{"formula": "Cu4Ga3Sc2", "sg": "Cmce, #64", "xc": "r²SCAN", "Re ε_r at 633 nm wavelength": -8.2, "ε_2 at 633 nm": 12}
{"formula": "CuGa2Rh4Y", "sg": "P4/mmm, #123", "xc": "r²SCAN", "Re ε_r at 633 nm wavelength": 6.7, "ε_2 at 633 nm": 23}
{"formula": "AgAu3La4", "sg": "Pmm2, #25", "xc": "r²SCAN", "Re ε_r at 633 nm wavelength": -9.5, "ε_2 at 633 nm": 12}
{"formula": "As2La2Rh5", "sg": "P4/mmm, #123", "xc": "r²SCAN", "Re ε_r at 633 nm wavelength": -4.5, "ε_2 at 633 nm": 18}
{"formula": "AlGa4Y2Zn3", "sg": "P-4m2, #115", "xc": "r²SCAN", "Re ε_r at 633 nm wavelength": 4.7, "ε_2 at 633 nm": 27}
{"formula": "Cu2In2Mg", "sg": "Pmmn, #59", "xc": "r²SCAN", "Re ε_r at 633 nm wavelength": -5.4, "ε_2 at 633 nm": 21}
{"formula": "Ba3In2Pd4", "sg": "C2/m, #12", "xc": "r²SCAN", "Re ε_r at 633 nm wavelength": -3.3, "ε_2 at 633 nm": 9.9}
{"formula": "Al3Ba2Ga4Mg", "sg": "P-4m2, #115", "xc": "r²SCAN", "Re ε_r at 633 nm wavelength": 6.5, "ε_2 at 633 nm": 27}
{"formula": "Al6Dy2PtSi4", "sg": "R-3m, #166", "xc": "r²SCAN", "Re ε_r at 633 nm wavelength": 7.6, "ε_2 at 633 nm": 25}
{"formula": "AlGa2Pt2", "sg": "P-3m1, #164", "xc": "r²SCAN", "Re ε_r at 633 nm wavelength": 5.8, "ε_2 at 633 nm": 14}
{"formula": "SrCuAgSb2", "sg": "I-4m2", "xc": "r²SCAN+rVV10", "Re ε_r at 633 nm wavelength": 2.6, "ε_2 at 633 nm": 12}
{"formula": "BiPd4Se", "sg": "Imma, #74", "xc": "r²SCAN", "Re ε_r at 633 nm wavelength": -3.6, "ε_2 at 633 nm": 19}
{"formula": "shandite-type Co3InS2Sn", "xc": "r²SCAN", "Re ε_r at 633 nm wavelength": 5.8, "ε_2 at 633 nm": 14}
{"formula": "MgNb2Rh3", "sg": "P4/mmm, #123", "xc": "r²SCAN", "Re ε_r at 633 nm wavelength": -3.4, "ε_2 at 633 nm": 32}
{"formula": "CuGa3Pd12", "sg": "P4/mmm, #123", "xc": "r²SCAN", "Re ε_r at 633 nm wavelength": -8.3, "ε_2 at 633 nm": 22}
{"formula": "Cu5Mg", "sg": "C2/m, #12", "xc": "r²SCAN", "Re ε_r at 633 nm wavelength": -12, "ε_2 at 633 nm": 4.2}
{"formula": "Cu4IrY", "sg": "F-43m, #216", "xc": "r²SCAN", "Re ε_r at 633 nm wavelength": -0.81, "ε_2 at 633 nm": 16}
{"formula": "Au3Cu2Pd8", "sg": "P2/m, #10", "xc": "r²SCAN", "Re ε_r at 633 nm wavelength": -8.6, "ε_2 at 633 nm": 19}
{"formula": "CaCu2Al2", "sg": "P4/nmm", "xc": "r²SCAN", "Re ε_r at 633 nm wavelength": -15, "ε_2 at 633 nm": 13}
{"formula": "Ga3SnZn2", "sg": "Cmcm, #63", "xc": "r²SCAN", "Re ε_r at 633 nm wavelength": -48, "ε_2 at 633 nm": 24}
{"formula": "Ag2Zn", "sg": "P-62m, #189", "xc": "r²SCAN", "Re ε_r at 633 nm wavelength": -16, "ε_2 at 633 nm": 18}
{"formula": "Ge4PtRh3Sr2", "sg": "P-4m2, #115", "xc": "r²SCAN", "Re ε_r at 633 nm wavelength": -6.4, "ε_2 at 633 nm": 9.0}
{"formula": "CoNdSi2", "sg": "Cmcm, #63", "xc": "r²SCAN", "Re ε_r at 633 nm wavelength": 3.8, "ε_2 at 633 nm": 11}
{"formula": "Mg5NiPt4", "sg": "P4/mmm", "xc": "r²SCAN", "Re ε_r at 633 nm wavelength": -9.7, "ε_2 at 633 nm": 15}